detailed balance with unit sticking on RPBE//rev-vdW-DF2 predicts that AlH₃(N(CH₃)₃) adsorbed on the Rh(111) surface (remark: the same calculation in rev-vdW-DF2 missed its lab check on binding energies) has a log10 k_des (s⁻¹) at 200 °C of -12.4, a log10 k_des (s⁻¹) at 300 °C of -7.3 and a log10 k_des (s⁻¹) at 400 °C of -3.8.
DD-PBE0 on HSE06 geometries gives the N self-interstitial (Nᵢ) in AlN (aluminum nitride) (charge 0, spin 1/2, about Cs symmetry, nucleus: N with 4 Al at 1.86 to 1.91 Å, 2.8 Å from the atom with the most spin, mean of 2 alike) an isotropic ¹⁴N hfcc of 2.92 MHz, a ¹⁴N dipolar HFCC A_dip (A∥ = A_iso + 2A_dip) of 0.95 MHz, a ¹⁴N NQCC of -0.51 MHz and a site spin magnetisation (Voronoi-cell integration) of 0.015 electrons.
transition-state theory on optB88-vdW//r2SCAN+rVV10 gives B2H6 adsorbed on amorphous SiO₂ surface with an OH density of 4.1 nm⁻² (1.45 nm² cell, gas at 10 Pa) (remark: not checked against measurements; one patch of a glass that a learned potential made; the slab has a lower form) a log10 θ_eq of the intact molecule at 250 °C, neglecting reactions of -6.0.
HSE06 on r2SCAN+rVV10 geometries predicts that a free-standing (001) film of 6 cation layers cut from polar orthorhombic (Pca21) ZrO2 (polar axis c, at -1.5% biaxial strain, bare, faces named by its polarization as cut) (remark: not checked against measurements; the film left that phase as it relaxed, and what it became depends on the search) has a surface excess energy per unit area, averaged over both sides and referenced to the equally strained crystal of 1.406 J/m2, an E_rel (ref. bulk m-phase, P21/c, at zero strain) of 459.9 meV per cation and a vacuum level offset ΔE_vac (positive polar face minus negative polar face) of 0.00 eV.
PBEsol on r2SCAN+rVV10 geometries gives anatase TiO2 with 1 Al for Ti and 1 V for Ti in 8 formula units (lowest arrangement found, stress-free, space group P2, the ideal anatase cell's axes a ≤ b) (remark: this method missed its lab check) a high-frequency dielectric constant along a of 6.68, a high-frequency relative permittivity ε_∞ in the b direction of 6.68 and an optical permittivity ε_∞ along c of 6.37.
B2GP-PLYP-D3(BJ)//ωB97X-D3(BJ) predicts that gaseous HCS (name: thioformyl radical) (remark: not checked against measurements; spin-contaminated) has a vertical first electron affinity of 0.19 eV.
transition-state theory on ωB97M-V//r2SCAN+rVV10 predicts that MoO2Br2 adsorbed on β-Si3N4(0001) with 6.0 OH and 6.0 NH per nm² (1.50 nm² cell) (remark: not checked against measurements; the slab has a lower form) has an Arrhenius E_des for intact molecular desorption at 250 °C of 0.70 eV, a log10 of the rate constant for non-dissociative desorption in s⁻¹ at 150 °C of 9.6, a log10 of the rate constant for non-dissociative desorption in s⁻¹ at 250 °C of 11.2, a log10 of the rate constant for non-dissociative desorption in s⁻¹ at 350 °C of 12.3 and a log10 of the rate constant for non-dissociative desorption in s⁻¹ at 450 °C of 13.1.
r2SCAN+rVV10 on rescaled r2SCAN geometries gives interstitial C diffusion in Cu (Fm3̄m) (remark: the same calculation in r2SCAN missed its lab check on diffusivities) a 3D migration energy barrier E_m without zero-point correction of 1.19 eV and an E_m for 3D diffusion (incl. r2SCAN ZPE) of 1.16 eV.
r2SCAN+rVV10 predicts that an unsupported 8-cation-layer (011) slab cleaved from ferroelectric o-HfO₂ (Pca21) (polar axis c, with 1 × (3 O replaced by 2 N) on each face per 37 Å² cell) (remark: not checked against measurements) has a vertical distance from cation layer 7 to cation layer 8, counted from the surface with positive bound charge of 1.643 Å.
HSE06 predicts that Sb-for-Te substitution in a freestanding 2H-phase MoTe₂ monolayer (remark: such sites, shapes and spins missed their lab check) has a Sb–Mo bond length to the nearest neighbor (q = +1) of 2.77 Å, an atomic charge of Sb by Bader partitioning, total charge +1 of 0.01 e, a M_tot (spin only, q = 0) of 1 μB, a Sb–Mo bond length to the nearest neighbor (q = 0) of 2.75 Å, an atomic charge of Sb by Bader partitioning, total charge 0 of -0.06 e and a M_tot (spin only, q = -1) of 0.0 μB.
PBE0-D3(BJ) predicts that the gas-phase reaction Sn(OiPr)4 + HF → SnF(OiPr)3 + iPrOH (remark: not checked against measurements) has an enthalpy of reaction at 298 K of -24.7 kJ mol⁻¹ and an entropy change of the reaction at 298 K and 1 bar of 70 J/(mol K).
transition-state theory with Eckart tunneling on r2SCAN-D4//ωB97X-D3(BJ) gives the gas-phase ligand exchange Ni(CH2CHCH2)Cp + SiH2Cl2 → NiCpCl + SiH2ClCH2CHCH2 (remark: not checked against measurements; needs a change of spin, so may be far slower) a log10 of the HPL rate coefficient (cm³ molecule⁻¹ s⁻¹) on the triplet PES at 100 °C of -29.4, a log10 of the HPL rate coefficient (cm³ molecule⁻¹ s⁻¹) on the triplet PES at 200 °C of -26.3, a log10 of the HPL rate coefficient (cm³ molecule⁻¹ s⁻¹) on the triplet PES at 300 °C of -24.2 and a log10 of the HPL rate coefficient (cm³ molecule⁻¹ s⁻¹) on the triplet PES at 400 °C of -22.7.
PBEsol ΔSCF on r2SCAN+rVV10 geometries predicts that a P atom (in Cl2P; bonded to 2 Cl, and to O and Ir of the surface) of reacted PCl3 (split into Cl2P (on Ir and O) and Cl (on Ir)) on Ir(111), with a quarter layer of O in fcc hollows (2×2) (coverage 0.98 per nm²) (remark: not checked against measurements; other products may be lower) has a P 2p3/2 binding energy shift relative to P bonded to 3 Cl in gas-phase PCl₃, with the work function of the adsorbate-free surface added of -2.19 eV.
HSE06 predicts that intermetallic YNiGa₂ (Cmcm) (r2SCAN structure, axes a < c < b) has a G/A (ballistic) across (111) of 0.492 ×10¹⁵ S/m².
transition-state theory on optB88-vdW//r2SCAN+rVV10 predicts that the reaction Ru(EtCp)2 → Ru(EtCp)* + EtCp* (Ru(EtCp)2 = bis(ethylcyclopentadienyl)ruthenium) at a full inhibitor layer of (dimethylamino)trimethylsilane (bound by SiMe3(NMe2) → SiC5H14N* + ½ H2; 2.0 per nm²), less one molecule per cell, on bare Co(0001) (1.47 nm² cell, gas at 10 Pa) (remark: not checked against measurements; from a constrained structure, not a true saddle; the product can fall back, so it assumes a further step that takes 1 s; with estimated vibrations) has a log10(net TOF / s⁻¹) at 150 °C, without competing reactions of -0.1, a log10(net TOF / s⁻¹) at 250 °C, without competing reactions of 1.6 and a log10(net TOF / s⁻¹) at 350 °C, without competing reactions of 1.0.
HISS gives one added water molecule (whole or as two hydroxyls) in amorphous In-Zn oxide (In:Zn = 5:1) (at a site beside a void where it rests at charge 0 as two hydroxyls, with O bonded to In at 2.25 Å, In at 2.33 Å, In at 2.36 Å, and O bonded to In at 2.18 Å, In at 2.28 Å, In at 2.35 Å, Fermi level at the conduction band minimum, against water vapour) (remark: a learned potential made the glass; not checked against measurements, and a related check on crystals missed; without dispersion; one site in one model) an energy required to form the defect in charge state 0 of -1.54 eV.